Relaxed structures from a DFT study of interstitial O near the interface of SiO2 on Si0.75Ge0.25(001) strained to Si

They can include metastable forms and reference structures, such as a clean host or a free molecule. Learned potentials proposed many of the starting structures, and made any amorphous part.

A periodic cell (Ge20H6O70Si113), relaxed in r2SCAN:
209
Lattice="10.8886 0 0 0 10.8886 0 0.5327 0.1803 30.2467" pbc="T T T"
O 8.346 2.673 0.218
O 2.746 8.236 0.219
Si 1.645 7.042 0.533
Si 4.399 4.085 0.629
Si 8.975 9.011 0.564
Si 1.247 1.231 0.697
Si 7.301 7.322 0.678
Si 3.91 9.328 0.666
Si 7.276 1.53 0.755
Si 9.437 3.765 0.815
Si 10.754 8.022 1.714
Si 2.822 5.403 1.838
Si 8.262 5.505 1.914
Si 2.924 0.154 1.973
Si 5.726 2.777 2.037
Si 5.537 8.193 1.962
Si 8.33 10.781 2.053
Si 0.048 2.6 2.162
O 0.555 9.311 2.431
Si 4.283 1.475 3.333
Si 1.503 4.065 3.303
Si 4.187 6.765 3.272
Si 9.63 6.765 3.335
Si 7.009 4.151 3.387
Si 6.857 9.545 3.388
Si 9.644 1.235 3.501
Si 1.671 9.812 3.512
Si 8.336 2.743 4.748
Si 2.901 2.798 4.716
Ge 0.133 5.422 4.721
Ge 5.554 5.46 4.742
Si 2.898 8.183 4.685
Si 8.312 8.204 4.694
Ge 5.534 0.037 4.778
Ge 0.181 0.04 4.954
Ge 1.521 6.848 6.119
Ge 6.961 6.868 6.142
Ge 6.951 1.425 6.17
Ge 1.562 1.497 6.231
Si 4.21 4.11 6.165
Si 9.671 4.071 6.16
Si 4.182 9.528 6.152
Si 9.637 9.498 6.183
Si 5.565 2.773 7.547
Si 8.315 5.444 7.509
Si 2.873 5.476 7.538
Si 5.567 8.222 7.537
Si 11.012 8.17 7.535
Si 2.869 10.902 7.548
Si 8.313 10.903 7.541
Si 0.136 2.797 7.598
Si 4.21 1.403 8.885
Si 9.654 1.394 8.917
Si 1.531 4.12 8.924
Si 6.964 4.102 8.897
Si 9.661 6.805 8.881
Si 4.215 6.857 8.907
Si 1.492 9.534 8.888
Si 6.939 9.561 8.903
Si 8.311 8.18 10.223
Si 2.898 2.762 10.277
Si 8.313 2.767 10.295
Ge 11.017 5.442 10.294
Ge 5.583 5.458 10.286
Si 2.865 8.224 10.28
Ge 5.547 10.933 10.282
Ge 11.01 10.881 10.297
Si 9.611 9.492 11.649
Ge 1.548 1.392 11.684
Ge 6.908 1.44 11.714
Si 4.234 4.09 11.699
Si 9.67 4.084 11.71
Ge 1.529 6.824 11.69
Ge 6.988 6.85 11.697
Si 4.181 9.589 11.689
Si 10.949 8.13 13.019
Si 5.569 8.254 13.002
Si 8.239 10.842 12.992
Si 11.053 2.737 13.054
Si 2.925 5.452 13.075
Si 8.345 5.45 13.101
Si 2.872 10.925 13.14
Si 5.549 2.804 13.17
Si 9.621 1.306 14.257
Si 1.433 9.454 14.324
Si 1.569 4.074 14.416
Si 4.282 6.904 14.378
Si 6.893 9.545 14.433
Si 6.99 4.154 14.511
Si 9.659 6.819 14.504
Si 4.195 1.439 14.569
Si 10.91 10.771 15.594
Si 8.387 2.668 15.707
Si 2.817 8.176 15.705
Ge 11.102 5.428 15.823
Si 8.284 8.237 15.81
Ge 5.78 5.757 15.85
Ge 5.591 10.933 15.909
Si 3.034 2.989 15.959
O 1.086 0.913 16.3
Si 10.088 3.635 16.99
Si 4.218 4.62 17.091
Si 1.826 6.593 17.126
Si 3.968 9.628 17.1
Si 9.431 9.774 17.104
Si 7.31 1.178 17.155
Si 0.817 2.021 17.453
O 2.325 2.641 17.46
Ge 6.95 7.198 17.505
O 3.039 5.625 17.657
O 8.379 10.922 17.658
H 3.038 10.554 17.805
H 9.658 4.005 18.35
O 5.027 3.999 18.361
O 1.117 7.238 18.442
O 10.004 8.988 18.428
O 6.812 2.028 18.456
Si 5.349 8.58 18.616
O 11.199 1.207 18.759
Si 6.332 3.426 19.115
O 7.56 4.494 19.151
O 9.604 6.437 19.194
Si 10.645 7.693 19.176
Si 8.022 6.047 19.381
O 5.941 9.875 19.459
O 4.769 7.548 19.764
Si 10.925 1.254 20.35
O 5.862 3.131 20.617
O 9.339 1.203 20.73
O 11.058 8.156 20.669
O 0.68 2.634 20.857
O 4.652 0.814 21.019
O 7.756 6.35 20.968
Si 5.644 10.431 20.957
O 0.709 10.801 20.98
O 3.268 3.004 21.22
Si 4.573 7.687 21.373
Si 4.72 2.371 21.464
O 1.591 4.995 21.614
Si 10.943 9.46 21.62
O 7.043 10.918 21.574
O 3.047 7.29 21.725
Si 8.6 0.27 21.845
Si 1.786 3.375 21.764
O 4.942 9.217 21.782
O 9.359 9.729 21.861
O 5.529 6.685 22.198
Si 7.028 6.128 22.406
Si 2.332 6.093 22.544
O 7.011 4.566 22.863
O 5.205 2.559 23
O 0.789 9.184 23.023
O 8.737 0.968 23.289
O 1.517 2.835 23.259
O 3.473 5.254 23.331
O 7.718 6.987 23.593
O 1.343 6.708 23.657
Si 6.217 3.522 23.828
H 1.985 3.221 24.007
Si 0.672 8.077 24.191
O 10.027 7.762 24.502
Si 8.067 1.199 24.733
O 7.204 2.568 24.68
O 5.362 4.404 24.886
Si 3.917 5.112 24.868
Si 8.586 7.233 24.936
O 7.148 10.798 25.137
O 2.772 4.146 25.503
O 1.375 8.622 25.522
O 3.99 6.561 25.566
O 8.721 5.821 25.737
O 9.283 1.396 25.779
O 7.952 8.375 25.904
O 5.426 8.799 25.93
Si 6.859 9.549 26.143
H 2.834 10.604 26.109
O 0.759 2.624 26.29
Si 4.526 7.644 26.646
Si 2.15 9.44 26.681
Si 10.165 2.219 26.843
Si 2.018 3.508 26.781
O 9.398 3.613 27.178
Si 8.963 5.178 27.203
O 3.254 8.403 27.305
O 3.082 2.58 27.562
O 5.245 4.12 27.642
O 6.888 10.172 27.645
O 1.552 4.722 27.721
O 5.393 6.802 27.737
O 1.098 9.956 27.801
O 10.152 6.033 27.934
O 5.335 1.426 27.995
O 7.58 5.298 28.024
O 10.395 1.224 28.106
Si 4.523 2.796 28.257
Si 6 5.407 28.304
Si 6.128 0.213 28.731
Si 0.577 5.502 28.735
Si 10.996 10.763 28.794
O 9.804 9.767 29.278
O 1.479 6.673 29.389
H 7.463 7.243 29.519
O 5.087 10.166 29.55
O 7.203 0.915 29.707
O 4.361 3.107 29.843
O 10.929 4.47 29.849
H 2.267 2.305 29.889
O 5.746 5.33 29.91
O 0.884 0.271 30.157

A periodic cell (Ge20H6O70Si113, charge +1, net moment 1 μB), relaxed in r2SCAN:
209
Lattice="10.8886 0 0 0 10.8886 0 0.5327 0.1803 30.2467" pbc="T T T"
O 2.939 8.182 0.048
O 8.364 2.79 0.257
Si 1.942 6.907 0.285
Si 4.487 4.044 0.567
Si 3.983 9.334 0.605
Si 1.282 1.294 0.683
Si 7.298 1.619 0.735
Si 7.419 7.405 0.762
Si 9.041 9.181 0.766
Si 9.461 3.874 0.865
O 0.663 7.315 1.157
Si 2.936 5.362 1.769
Si 2.813 0.038 1.95
Si 5.702 2.744 2.04
Si 8.289 5.579 2.018
Si 5.578 8.233 1.974
Si 8.258 0.028 2.124
Si 10.75 8.338 2.138
Si 0.062 2.641 2.162
Si 4.19 6.792 3.238
Si 4.19 1.417 3.304
Si 1.508 4.13 3.262
Si 6.963 4.175 3.393
Si 1.436 9.603 3.356
Si 6.82 9.604 3.433
Si 9.613 1.334 3.515
Si 9.562 6.872 3.51
Si 2.834 8.184 4.646
Si 2.852 2.802 4.691
Ge 0.126 5.451 4.745
Ge 5.465 0.063 4.81
Si 8.289 2.795 4.787
Ge 5.502 5.477 4.753
Si 8.199 8.25 4.817
Ge 0.102 10.869 4.866
Ge 1.507 6.86 6.134
Si 4.115 9.52 6.135
Ge 1.499 1.446 6.154
Ge 6.907 1.442 6.179
Si 4.162 4.105 6.154
Si 9.65 4.097 6.173
Ge 6.869 6.864 6.196
Si 9.584 9.529 6.22
Si 8.282 5.46 7.535
Si 10.981 8.185 7.549
Si 2.816 10.902 7.54
Si 5.523 2.79 7.562
Si 10.989 2.762 7.576
Si 2.84 5.473 7.554
Si 5.481 8.225 7.571
Si 8.262 10.928 7.577
Si 4.161 1.407 8.875
Si 9.613 1.407 8.935
Si 1.489 4.099 8.907
Si 6.928 4.112 8.909
Si 9.626 6.821 8.892
Si 4.159 6.853 8.937
Si 1.453 9.545 8.9
Si 6.884 9.563 8.908
Si 8.266 8.188 10.241
Si 2.858 2.762 10.29
Si 8.272 2.776 10.321
Ge 10.979 5.433 10.294
Ge 5.549 5.465 10.313
Si 2.812 8.227 10.31
Ge 5.496 10.938 10.293
Ge 10.969 10.889 10.318
Ge 1.512 1.393 11.696
Ge 6.864 1.44 11.721
Si 4.198 4.088 11.709
Si 9.634 4.09 11.723
Ge 1.484 6.814 11.7
Ge 6.954 6.854 11.716
Si 9.571 9.496 11.661
Si 4.141 9.591 11.701
Si 10.907 8.125 13.035
Si 5.534 8.258 13.024
Si 8.197 10.845 13.008
Si 11.017 2.739 13.075
Si 2.889 5.45 13.093
Si 8.313 5.453 13.125
Si 5.514 2.803 13.19
Si 2.835 10.926 13.161
Si 9.582 1.306 14.268
Si 1.4 9.446 14.333
Si 1.537 4.073 14.431
Si 4.249 6.902 14.392
Si 6.958 4.152 14.527
Si 9.627 6.818 14.526
Si 6.861 9.546 14.453
Si 4.164 1.435 14.583
Si 10.879 10.769 15.605
Si 8.357 2.667 15.73
Si 2.786 8.175 15.72
Ge 11.072 5.425 15.845
Si 8.258 8.24 15.831
Ge 5.754 5.759 15.866
Ge 5.558 10.931 15.932
Si 3.009 2.989 15.973
O 1.06 0.926 16.279
Si 10.062 3.63 17.011
Si 4.194 4.619 17.11
Si 1.799 6.592 17.144
Si 3.938 9.621 17.119
Si 9.409 9.775 17.128
Si 7.28 1.174 17.176
Si 0.796 2.012 17.458
O 2.303 2.634 17.468
Ge 6.933 7.19 17.518
O 3.012 5.623 17.668
O 8.352 10.92 17.669
H 3.005 10.546 17.82
O 5.005 3.995 18.371
H 9.642 3.995 18.374
O 9.982 8.987 18.446
O 6.78 2.022 18.473
O 1.095 7.243 18.453
Si 5.331 8.569 18.628
O 11.182 1.178 18.748
Si 6.309 3.424 19.131
O 7.542 4.486 19.142
O 9.586 6.435 19.199
Si 10.625 7.693 19.198
Si 8.009 6.034 19.395
O 5.931 9.866 19.454
O 4.765 7.531 19.772
Si 10.924 1.242 20.345
O 5.845 3.139 20.633
O 9.339 1.189 20.721
O 11.045 8.153 20.686
O 0.683 2.63 20.826
O 4.657 0.805 21.011
O 7.743 6.323 20.979
Si 5.645 10.42 20.959
O 0.717 10.796 20.978
O 3.26 2.984 21.243
Si 4.572 7.676 21.384
Si 4.714 2.356 21.477
O 1.593 4.99 21.602
Si 10.957 9.461 21.638
O 7.052 10.893 21.564
O 3.045 7.282 21.728
Si 8.602 0.267 21.848
Si 1.772 3.369 21.757
O 4.943 9.207 21.782
O 9.378 9.736 21.897
O 5.524 6.675 22.211
Si 7.019 6.105 22.421
Si 2.331 6.081 22.543
O 6.995 4.547 22.886
O 5.212 2.521 23.01
O 0.831 9.185 23.026
O 1.465 2.841 23.249
O 8.722 0.995 23.276
O 3.466 5.243 23.338
O 7.721 6.968 23.597
O 1.344 6.695 23.657
Si 6.207 3.493 23.846
H 1.914 3.241 24.001
Si 0.691 8.072 24.188
O 10.036 7.779 24.464
Si 8.072 1.189 24.733
O 7.195 2.551 24.711
O 5.332 4.36 24.897
Si 3.905 5.102 24.876
Si 8.618 7.212 24.919
O 7.181 10.768 25.135
O 2.731 4.175 25.521
O 1.387 8.592 25.535
O 4.025 6.548 25.578
O 8.793 5.791 25.698
O 9.296 1.373 25.77
O 7.99 8.334 25.914
O 5.472 8.794 25.945
Si 6.915 9.523 26.146
H 2.82 10.599 26.115
O 0.829 2.471 26.262
Si 4.572 7.634 26.649
Si 2.168 9.416 26.685
Si 10.211 2.167 26.823
Si 2.07 3.38 26.761
O 9.495 3.592 27.158
Si 9.07 5.165 27.163
O 3.301 8.404 27.297
O 3.233 2.498 27.451
O 5.367 4.126 27.604
O 5.459 6.798 27.74
O 6.991 10.142 27.655
O 1.541 4.427 27.84
O 10.305 6.009 27.834
O 1.114 9.907 27.824
O 5.5 1.439 27.921
O 7.701 5.333 28.016
O 10.391 1.173 28.102
Si 4.647 2.784 28.174
Si 6.112 5.411 28.279
Si 6.261 0.242 28.703
Si 0.684 5.469 28.697
Si 11.038 10.748 28.81
O 1.782 6.579 29.143
O 9.909 9.757 29.438
H 7.655 7.331 29.581
O 5.2 10.264 29.572
O 7.334 0.973 29.667
O 4.447 3.088 29.763
H 2.339 2.408 29.927
O 5.861 5.303 29.891
O 10.941 4.692 29.96
O 0.959 0.333 30.128

A periodic cell (Ge20H6O70Si113), relaxed in HSE06:
209
Lattice="10.8886 0 0 0 10.8886 0 0.5327 0.1803 30.2467" pbc="T T T"
O 2.952 8.168 0.073
O 8.357 2.788 0.284
Si 1.95 6.903 0.325
Si 4.493 4.055 0.595
Si 3.989 9.323 0.64
Si 1.295 1.289 0.715
Si 7.295 1.617 0.767
Si 7.436 7.406 0.802
Si 9.056 9.184 0.802
Si 9.46 3.863 0.896
O 0.676 7.325 1.188
Si 2.944 5.363 1.803
Si 2.811 0.022 1.974
Si 8.3 5.573 2.04
Si 5.587 8.229 1.996
Si 8.257 0.028 2.145
Si 5.701 2.743 2.06
Si 0.06 2.63 2.179
Si 10.758 8.337 2.173
Si 4.188 1.413 3.324
Si 1.512 4.119 3.283
Si 4.199 6.791 3.269
Si 6.967 4.171 3.415
Si 1.443 9.595 3.391
Si 9.614 1.327 3.541
Si 9.568 6.866 3.534
Si 6.825 9.599 3.455
Si 2.855 2.796 4.701
Si 2.843 8.18 4.662
Ge 5.467 0.059 4.82
Si 8.294 2.792 4.794
Ge 0.132 5.443 4.758
Ge 5.507 5.467 4.768
Si 8.201 8.245 4.825
Ge 0.099 10.865 4.882
Ge 1.514 6.855 6.149
Ge 1.504 1.441 6.17
Ge 6.913 1.44 6.19
Si 4.163 4.097 6.17
Si 9.652 4.09 6.186
Ge 6.874 6.859 6.212
Si 4.119 9.515 6.154
Si 9.584 9.52 6.236
Si 8.287 5.454 7.534
Si 10.982 8.178 7.548
Si 2.819 10.898 7.541
Si 5.527 2.784 7.561
Si 10.989 2.757 7.576
Si 2.844 5.465 7.557
Si 5.485 8.221 7.572
Si 8.265 10.923 7.577
Si 4.165 1.402 8.877
Si 9.613 1.403 8.936
Si 1.489 4.093 8.909
Si 6.93 4.106 8.909
Si 9.628 6.816 8.893
Si 4.16 6.85 8.94
Si 1.453 9.54 8.899
Si 6.886 9.559 8.91
Si 8.269 8.184 10.226
Si 2.86 2.757 10.274
Si 8.273 2.772 10.308
Ge 10.979 5.428 10.283
Ge 5.55 5.459 10.299
Si 2.813 8.224 10.295
Ge 5.499 10.934 10.283
Ge 10.968 10.882 10.304
Ge 1.513 1.389 11.684
Ge 6.867 1.437 11.717
Si 4.196 4.083 11.697
Si 9.632 4.086 11.713
Ge 1.484 6.813 11.692
Ge 6.954 6.851 11.703
Si 9.569 9.491 11.651
Si 4.138 9.588 11.691
Si 11.015 2.736 13.046
Si 10.905 8.126 13.017
Si 5.53 8.255 12.998
Si 8.2 10.837 12.991
Si 2.891 5.446 13.07
Si 8.31 5.449 13.1
Si 2.834 10.921 13.141
Si 5.507 2.8 13.169
Si 9.588 1.303 14.246
Si 1.397 9.448 14.319
Si 1.533 4.069 14.403
Si 4.247 6.901 14.369
Si 6.853 9.54 14.428
Si 6.952 4.149 14.5
Si 9.618 6.818 14.5
Si 4.157 1.433 14.565
Si 10.873 10.768 15.583
Si 8.351 2.663 15.686
Si 2.786 8.17 15.696
Ge 11.068 5.425 15.801
Ge 5.751 5.756 15.839
Si 8.24 8.23 15.802
Si 2.994 2.986 15.943
Ge 5.553 10.925 15.904
O 1.045 0.896 16.306
Si 10.052 3.631 16.961
Si 7.278 1.175 17.137
Si 4.183 4.614 17.073
Si 1.794 6.584 17.108
Si 3.938 9.613 17.099
Si 9.39 9.768 17.083
Si 0.782 2.022 17.438
O 2.287 2.639 17.438
Ge 6.921 7.185 17.502
O 3.005 5.618 17.636
O 8.347 10.92 17.633
H 3.008 10.535 17.805
O 5.002 3.995 18.334
H 9.618 4.008 18.317
O 6.783 2.032 18.431
O 1.079 7.23 18.416
O 9.97 8.974 18.395
Si 5.324 8.567 18.616
O 11.17 1.241 18.762
Si 6.3 3.423 19.095
O 7.53 4.486 19.139
O 9.577 6.439 19.194
Si 10.617 7.693 19.155
Si 8.002 6.033 19.382
O 5.917 9.863 19.449
O 4.765 7.538 19.774
Si 10.911 1.269 20.351
O 5.822 3.128 20.592
O 11.048 8.175 20.635
O 9.329 1.209 20.736
O 0.663 2.642 20.872
Si 5.636 10.421 20.946
O 4.644 0.8 21.003
O 7.747 6.314 20.972
O 0.7 10.813 20.961
O 3.247 2.978 21.244
Si 4.581 7.683 21.381
Si 4.705 2.353 21.454
O 7.041 10.9 21.549
O 1.598 4.992 21.631
Si 10.942 9.469 21.596
O 3.06 7.277 21.733
Si 8.591 0.263 21.836
Si 1.771 3.372 21.781
O 4.939 9.215 21.78
O 9.362 9.732 21.847
O 5.546 6.7 22.214
Si 7.032 6.111 22.416
Si 2.338 6.092 22.557
O 6.982 4.555 22.88
O 5.214 2.522 22.98
O 0.802 9.191 22.99
O 8.717 0.947 23.282
O 1.488 2.843 23.275
O 3.468 5.26 23.359
O 7.754 6.952 23.595
O 1.347 6.723 23.655
Si 6.2 3.488 23.827
H 1.929 3.251 24.024
Si 0.69 8.101 24.173
O 10.045 7.8 24.486
Si 8.072 1.185 24.732
O 7.195 2.542 24.674
O 5.321 4.329 24.891
Si 3.91 5.095 24.891
Si 8.629 7.222 24.928
O 7.177 10.78 25.165
O 2.729 4.179 25.533
O 1.405 8.654 25.492
O 4.054 6.535 25.592
O 8.814 5.814 25.72
O 9.302 1.401 25.751
O 7.98 8.347 25.903
O 5.469 8.796 25.977
Si 6.909 9.531 26.171
H 2.849 10.616 26.162
O 0.831 2.482 26.286
Si 4.571 7.627 26.669
Si 2.168 9.428 26.687
Si 10.209 2.172 26.827
Si 2.071 3.392 26.782
O 9.492 3.599 27.157
Si 9.077 5.173 27.183
O 3.279 8.384 27.285
O 3.239 2.52 27.468
O 5.385 4.122 27.619
O 6.98 10.149 27.675
O 1.542 4.447 27.847
O 5.452 6.793 27.759
O 1.095 9.9 27.81
O 10.306 6.005 27.867
O 5.485 1.436 27.958
O 7.7 5.344 28.016
O 10.373 1.155 28.083
Si 4.651 2.793 28.201
Si 6.115 5.411 28.301
Si 6.253 0.242 28.738
Si 0.684 5.462 28.734
Si 11.04 10.75 28.814
O 1.781 6.563 29.188
O 9.931 9.764 29.472
H 7.678 7.329 29.62
O 5.202 10.256 29.602
O 7.325 0.976 29.693
O 4.447 3.114 29.778
O 5.871 5.303 29.906
H 2.391 2.421 30
O 10.937 4.665 29.974
O 0.991 0.367 30.091

A periodic cell (Ge20H6O70Si113, charge +1, net moment 1 μB), relaxed in HSE06:
209
Lattice="10.8886 0 0 0 10.8886 0 0.5327 0.1803 30.2467" pbc="T T T"
O 2.947 8.17 0.072
O 8.361 2.785 0.287
Si 1.949 6.901 0.314
Si 4.499 4.047 0.579
Si 3.988 9.325 0.625
Si 1.291 1.288 0.699
Si 7.297 1.613 0.755
Si 7.435 7.404 0.788
Si 9.059 9.181 0.784
Si 9.463 3.864 0.884
O 0.691 7.308 1.212
Si 2.95 5.357 1.786
Si 2.81 0.024 1.967
Si 8.297 5.575 2.035
Si 5.587 8.228 1.988
Si 8.261 0.022 2.138
Si 5.704 2.74 2.055
Si 0.066 2.63 2.175
Si 10.758 8.336 2.163
Si 4.189 1.412 3.312
Si 1.516 4.121 3.269
Si 4.197 6.789 3.251
Si 6.967 4.17 3.403
Si 1.441 9.6 3.379
Si 6.825 9.598 3.443
Si 9.614 1.329 3.528
Si 9.564 6.869 3.525
Si 2.855 2.796 4.698
Ge 0.133 5.443 4.749
Si 2.841 8.179 4.656
Ge 5.467 0.059 4.815
Si 8.293 2.793 4.794
Ge 5.506 5.473 4.763
Si 8.2 8.246 4.826
Ge 0.103 10.866 4.88
Ge 1.511 6.855 6.139
Si 4.118 9.515 6.141
Ge 1.502 1.445 6.162
Ge 6.91 1.439 6.182
Si 4.164 4.1 6.158
Si 9.655 4.093 6.176
Ge 6.871 6.86 6.206
Si 9.584 9.524 6.228
Si 8.287 5.454 7.537
Si 2.819 10.896 7.543
Si 5.525 2.787 7.564
Si 10.989 2.761 7.581
Si 2.844 5.467 7.558
Si 5.481 8.224 7.577
Si 10.983 8.18 7.55
Si 8.264 10.924 7.58
Si 4.163 1.404 8.871
Si 9.612 1.405 8.933
Si 1.492 4.096 8.906
Si 6.931 4.107 8.905
Si 9.628 6.818 8.889
Si 4.158 6.851 8.937
Si 1.454 9.539 8.896
Si 6.885 9.56 8.907
Si 8.268 8.184 10.234
Si 2.86 2.758 10.284
Si 8.271 2.773 10.317
Ge 10.981 5.432 10.291
Ge 5.551 5.462 10.307
Si 2.811 8.224 10.306
Ge 5.498 10.937 10.291
Ge 10.969 10.884 10.312
Ge 1.513 1.388 11.687
Ge 6.864 1.44 11.72
Si 4.198 4.084 11.7
Si 9.632 4.088 11.714
Ge 1.485 6.813 11.699
Ge 6.954 6.852 11.708
Si 9.57 9.492 11.652
Si 4.138 9.589 11.693
Si 10.904 8.127 13.029
Si 5.529 8.256 13.01
Si 8.198 10.836 12.999
Si 11.014 2.736 13.058
Si 2.892 5.445 13.083
Si 8.311 5.45 13.112
Si 5.508 2.802 13.183
Si 2.834 10.922 13.153
Si 9.585 1.304 14.249
Si 1.4 9.448 14.326
Si 1.534 4.066 14.411
Si 4.248 6.899 14.378
Si 6.854 9.541 14.437
Si 6.953 4.151 14.51
Si 9.619 6.818 14.508
Si 4.158 1.433 14.572
Si 10.872 10.769 15.591
Si 8.354 2.663 15.698
Si 2.787 8.171 15.705
Ge 11.07 5.424 15.813
Si 8.241 8.231 15.813
Ge 5.754 5.761 15.852
Ge 5.553 10.926 15.916
Si 2.997 2.986 15.957
O 1.042 0.912 16.292
Si 10.053 3.632 16.974
Si 7.278 1.176 17.15
Si 4.187 4.615 17.085
Si 1.795 6.585 17.12
Si 3.938 9.614 17.107
Si 9.394 9.769 17.096
Si 0.782 2.019 17.448
O 2.287 2.636 17.444
Ge 6.926 7.186 17.515
O 3.007 5.619 17.64
O 8.347 10.92 17.635
H 3.001 10.538 17.801
O 5.007 3.994 18.34
H 9.613 4.016 18.325
O 6.784 2.034 18.438
O 1.08 7.234 18.421
O 9.973 8.974 18.402
Si 5.324 8.57 18.627
O 11.167 1.223 18.756
Si 6.302 3.424 19.108
O 7.533 4.487 19.139
O 9.58 6.439 19.195
Si 10.619 7.694 19.169
Si 8.008 6.029 19.393
O 5.917 9.868 19.448
O 4.765 7.538 19.774
Si 10.915 1.266 20.351
O 5.824 3.13 20.601
O 11.05 8.177 20.644
O 9.333 1.209 20.736
O 0.671 2.646 20.848
O 4.648 0.801 21.004
O 7.748 6.313 20.976
Si 5.639 10.423 20.951
O 0.708 10.814 20.965
O 3.248 2.976 21.246
Si 4.58 7.682 21.385
Si 4.705 2.352 21.462
O 7.048 10.899 21.546
O 1.602 4.995 21.619
Si 10.949 9.473 21.607
O 3.059 7.281 21.732
Si 8.595 0.265 21.84
Si 1.77 3.375 21.771
O 4.944 9.213 21.78
O 9.369 9.736 21.856
O 5.544 6.694 22.211
Si 7.03 6.108 22.42
Si 2.336 6.092 22.552
O 6.984 4.552 22.883
O 5.214 2.522 22.987
O 0.811 9.193 22.998
O 8.715 0.956 23.283
O 1.47 2.848 23.262
O 3.465 5.26 23.355
O 7.748 6.955 23.596
O 1.345 6.719 23.651
Si 6.201 3.488 23.832
H 1.908 3.253 24.014
Si 0.691 8.097 24.174
O 10.044 7.8 24.481
Si 8.07 1.186 24.733
O 7.193 2.543 24.684
O 5.322 4.335 24.892
Si 3.908 5.097 24.886
Si 8.629 7.222 24.924
O 7.177 10.779 25.163
O 2.73 4.178 25.531
O 1.402 8.641 25.501
O 4.049 6.535 25.591
O 8.813 5.811 25.715
O 9.298 1.396 25.757
O 7.983 8.343 25.905
O 5.471 8.794 25.974
Si 6.91 9.527 26.164
H 2.849 10.611 26.151
O 0.829 2.483 26.285
Si 4.571 7.627 26.664
Si 2.172 9.424 26.683
Si 10.207 2.174 26.824
Si 2.071 3.393 26.776
O 9.492 3.599 27.162
Si 9.074 5.171 27.175
O 3.283 8.387 27.289
O 3.234 2.517 27.469
O 5.382 4.12 27.618
O 6.982 10.142 27.673
O 1.546 4.447 27.848
O 5.448 6.793 27.761
O 1.104 9.903 27.813
O 5.488 1.435 27.95
O 10.301 6.006 27.865
O 7.7 5.343 28.014
O 10.376 1.161 28.088
Si 4.65 2.789 28.19
Si 6.114 5.411 28.291
Si 6.255 0.24 28.724
Si 0.681 5.465 28.722
Si 11.042 10.751 28.803
O 1.768 6.574 29.185
O 9.929 9.763 29.46
H 7.675 7.322 29.609
O 5.203 10.26 29.598
O 7.325 0.971 29.689
O 4.451 3.102 29.774
O 5.875 5.3 29.902
H 2.387 2.42 29.985
O 10.941 4.67 29.972
O 0.981 0.359 30.098
